Simulation summary

Q: What does DFT-PBE give for hcp Mg (P63/mmc) (at 4 GPa)?
A: The basal-plane ρλ is 9.867 10⁻¹⁶ Ω m² and the ρλ product along [001] is 9.044 10⁻¹⁶ Ω m².

Q: What does DFT-r2SCAN give for TaNbC (P3m1)?
A: The basal-plane ρλ is 25.77 10⁻¹⁶ Ω m², the ρλ product along [001] is 21.15 10⁻¹⁶ Ω m², the Poisson's ratio (Hill) is 0.274, the longitudinal sound velocity v$_l$ (polycrystalline) is 6.167 km/s, the polycrystalline transverse sound velocity is 3.438 km/s and the Debye temperature from elastic constants is 473.4 K.

Task: estimate the DFT-PBEsol result for Ti$_2$CN (R$\bar{3}$m).
Answer: basal-plane ρλ 8.458 10⁻¹⁶ Ω m² and ρλ product along [001] 8.899 10⁻¹⁶ Ω m²

Q: What does DFT-PBEsol give for AlB2-type VB$_2$?
A: The basal-plane ρλ is 7.546 10⁻¹⁶ Ω m² and the ρλ product along [001] is 6.466 10⁻¹⁶ Ω m².

Q: What does DFT-PBEsol give for alpha-Zr (P6$_3$/mmc) (+2% biaxial strain in (0001), no Poisson relaxation)?
A: The basal-plane ρλ is 15.89 10⁻¹⁶ Ω m², the ρλ product along [001] is 10.94 10⁻¹⁶ Ω m², the strain energy per atom is 12.10 meV/atom and the average in-plane normal stress (+ tensile, − compressive) is 4.068 GPa.

Q: What does DFT-r2SCAN give for L12 HfRh$_3$ (biaxial ε$_∥$ = -1.2%, (001) plane)?
A: The basal-plane ρλ is 7.218 10⁻¹⁶ Ω m², the ρλ product along [001] is 7.606 10⁻¹⁶ Ω m², the strain energy per atom is 4.982 meV/atom and the average in-plane normal stress (+ tensile, − compressive) is -4.552 GPa.

Q: What does DFT-PBEsol give for RuCuTi$_2$ (P4/mmm) (with the lattice vectors of RuCuAl$_2$)?
A: The basal-plane ρλ is 9.847 10⁻¹⁶ Ω m² and the ρλ product along [001] is 7.323 10⁻¹⁶ Ω m².

Task: estimate the DFT-r2SCAN result for Zr$_2$CN (P$\bar{3}$m1).
Answer: basal-plane ρλ 22.85 10⁻¹⁶ Ω m² and ρλ product along [001] 8.465 10⁻¹⁶ Ω m²

Task: estimate the DFT-PBEsol result for TiTaCu2 (P-6m2).
Answer: basal-plane ρλ 9.599 10⁻¹⁶ Ω m² and ρλ product along [001] 8.599 10⁻¹⁶ Ω m²

Task: estimate the DFT-r2SCAN result for SrGa2 (P6/mmm).
Answer: basal-plane ρλ 17.25 10⁻¹⁶ Ω m² and ρλ product along [001] 38.91 10⁻¹⁶ Ω m²

Q: What does DFT-r2SCAN give for V (Im-3m) (+1.5% uniaxial strain along [001])?
A: The basal-plane ρλ is 3.521 10⁻¹⁶ Ω m², the ρλ product along [001] is 3.560 10⁻¹⁶ Ω m², the strain energy per atom is 1.295 meV/atom and the uniaxial stress (tension positive) is 2.241 GPa.

Q: What does DFT-PBEsol give for tetragonal Pt$_2$Si?
A: The basal-plane ρλ is 17.22 10⁻¹⁶ Ω m² and the ρλ product along [001] is 6.191 10⁻¹⁶ Ω m².

Q: What does DFT-r2SCAN give for fcc Pt (biaxial ε$_∥$ = +2.4%, (001) plane)?
A: The basal-plane ρλ is 3.787 10⁻¹⁶ Ω m², the ρλ product along [001] is 3.706 10⁻¹⁶ Ω m², the strain energy per atom is 10.09 meV/atom and the average in-plane normal stress (+ tensile, − compressive) is 4.041 GPa.

Task: estimate the PBE+rVV10L result for D022 TaAl$_3$ (I4/mmm).
Answer: basal-plane ρλ 55.69 10⁻¹⁶ Ω m² and ρλ product along [001] 38.17 10⁻¹⁶ Ω m²

Q: What does DFT-PBEsol give for AgPdSn$_2$ (P$\bar{3}$m1) (with the lattice vectors of AgCuSn$_2$)?
A: The basal-plane ρλ is 9.476 10⁻¹⁶ Ω m² and the ρλ product along [001] is 13.78 10⁻¹⁶ Ω m².

Q: What does DFT-PBEsol give for NiSi2 (Fm-3m) (-0.75% uniaxial strain along [001])?
A: The basal-plane ρλ is 12.74 10⁻¹⁶ Ω m², the ρλ product along [001] is 13.50 10⁻¹⁶ Ω m², the strain energy per atom is 0.174 meV/atom and the uniaxial stress (tension positive) is -0.558 GPa.

Q: What does DFT-PBE give for bcc Ta (+1.5% biaxial strain in (001), no Poisson relaxation)?
A: The basal-plane ρλ is 4.487 10⁻¹⁶ Ω m², the ρλ product along [001] is 4.315 10⁻¹⁶ Ω m², the strain energy per atom is 10.28 meV/atom and the average in-plane normal stress (+ tensile, − compressive) is 5.928 GPa.

Q: What does DFT-PBEsol give for AgSn$_3$ (P$\bar{3}$m1)?
A: The basal-plane ρλ is 7.684 10⁻¹⁶ Ω m² and the ρλ product along [001] is 12.70 10⁻¹⁶ Ω m².

Task: estimate the DFT-PBE result for hcp Li (+1.5% [0001] uniaxial strain).
Answer: basal-plane ρλ 9.233 10⁻¹⁶ Ω m² and ρλ product along [001] 10.38 10⁻¹⁶ Ω m²

Task: estimate the DFT-r2SCAN result for HfWVC$_2$ (R3m).
Answer: basal-plane ρλ 15.66 10⁻¹⁶ Ω m², ρλ product along [001] 15.67 10⁻¹⁶ Ω m², Poisson's ratio (Hill) 0.240, longitudinal sound velocity v$_l$ (polycrystalline) 6.164 km/s, polycrystalline transverse sound velocity 3.605 km/s and Debye temperature from elastic constants 519.8 K

Task: estimate the DFT-r2SCAN result for Zr$_2$Ag (I4/mmm).
Answer: basal-plane ρλ 17.83 10⁻¹⁶ Ω m² and ρλ product along [001] 15.87 10⁻¹⁶ Ω m²

Q: What does DFT-r2SCAN give for B11 TiCu?
A: The basal-plane ρλ is 9.780 10⁻¹⁶ Ω m² and the ρλ product along [001] is 16.00 10⁻¹⁶ Ω m².

Task: estimate the DFT-r2SCAN result for TiAgAl2 (P3m1).
Answer: basal-plane ρλ 10.43 10⁻¹⁶ Ω m² and ρλ product along [001] 14.71 10⁻¹⁶ Ω m²

Task: estimate the DFT-PBE result for fcc Al (biaxial ε$_∥$ = -0.8%, (111) plane).
Answer: basal-plane ρλ 5.139 10⁻¹⁶ Ω m² and ρλ product along [001] 4.921 10⁻¹⁶ Ω m²

Task: estimate the DFT-r2SCAN result for purple plague (AuAl$_2$) (+2% biaxial strain in (001), no Poisson relaxation).
Answer: basal-plane ρλ 10.22 10⁻¹⁶ Ω m², ρλ product along [001] 10.85 10⁻¹⁶ Ω m², strain energy per atom 10.95 meV/atom and average in-plane normal stress (+ tensile, − compressive) 4.607 GPa

Q: What does DFT-r2SCAN give for MoCoNiCu (I$\bar{4}$m2)?
A: The basal-plane ρλ is 6.917 10⁻¹⁶ Ω m² and the ρλ product along [001] is 34.97 10⁻¹⁶ Ω m².

Task: estimate the DFT-PBEsol result for TiRuGe (P4/nmm).
Answer: basal-plane ρλ 19.20 10⁻¹⁶ Ω m², ρλ product along [001] 23.90 10⁻¹⁶ Ω m², Poisson's ratio (Hill) 0.348, longitudinal sound velocity v$_l$ (polycrystalline) 5.220 km/s, polycrystalline transverse sound velocity 2.517 km/s and Debye temperature from elastic constants 336.2 K

Q: What does DFT-PBE give for AgIn (P$\bar{6}$m2)?
A: The basal-plane ρλ is 11.17 10⁻¹⁶ Ω m² and the ρλ product along [001] is 11.56 10⁻¹⁶ Ω m².

Task: estimate the DFT-PBEsol result for PdCuSnSb (P3m1) (with the lattice vectors of PdAuSnSb).
Answer: basal-plane ρλ 9.624 10⁻¹⁶ Ω m² and ρλ product along [001] 14.69 10⁻¹⁶ Ω m²

Q: What does DFT-PBEsol give for NiAs-type PtSn (-3.6% biaxial strain in (0001), no Poisson relaxation)?
A: The basal-plane ρλ is 8.417 10⁻¹⁶ Ω m², the ρλ product along [001] is 15.18 10⁻¹⁶ Ω m², the strain energy per atom is 59.06 meV/atom and the average in-plane normal stress (+ tensile, − compressive) is -14.41 GPa.

Task: estimate the DFT-PBEsol result for ScP$_2$ (P6/mmm).
Answer: basal-plane ρλ 6.317 10⁻¹⁶ Ω m² and ρλ product along [001] 13.32 10⁻¹⁶ Ω m²

Q: What does DFT-r2SCAN give for γ-MoC (P-6m2) (at 15 GPa)?
A: The basal-plane ρλ is 15.54 10⁻¹⁶ Ω m² and the ρλ product along [001] is 19.34 10⁻¹⁶ Ω m².